Computed values

When Ag5Si in #12 is calculated with SevenNet-l3i5 (machine-learned potential), the formation energy is 0.09 eV/atom. When CaCePd2As2 in Pmma is calculated with PBEsol, the formation energy is -1.06 eV/atom. When BeHg3STe3 in #38 is calculated with PET-OMat-S (machine-learned potential), the formation energy is -0.18 eV/atom. We ran r2SCAN on MgAu2Ga in #225 and found that its formation energy is -0.36 eV/atom. We ran PBEsol+SOC on KPbF3 in Pm-3m (remark: doubtful: it includes the strain energy of another functional's geometry) and found that its formation energy is -2.41 eV/atom. We ran PBEsol on Zr7Rh6 in #166 and found that its formation energy is -0.69 eV/atom. We ran r2SCAN on VZnCd2Ga3 in C2/m and found that its formation energy is 0.00 eV/atom. When AlGaIn6N6As2 in Cm is calculated with r2SCAN, the formation energy is -0.18 eV/atom.